First-principles data

r2SCAN meta-GGA gives tetragonal ordered Ta0.5Nb0.5Mo (P4/mmm) an unscreened free-electron (Drude) plasma energy of 7.96 eV, a position of the lowest plasmon resonance of 11.23 eV, a plasmonic FOM (−Re ε/Im ε) at 633 nm of 0.20, a percentage of solar radiation absorbed by an opaque slab of 33 %, a visible light transmittance of a 10 nm film of 23 % and a spectral width of the indefinite-permittivity range of 0.00 eV.
r2SCAN meta-GGA predicts that tetragonal TaRu has an unscreened free-electron (Drude) plasma energy of 6.95 eV, a smallest eigenvalue of the unscreened plasma frequency tensor of 6.74 eV, a position of the lowest plasmon resonance of 16.28 eV, a percentage of solar radiation absorbed by an opaque slab of 40 %, a visible light transmittance of a 10 nm film of 20 % and a spectral width of the indefinite-permittivity range of 0.00 eV.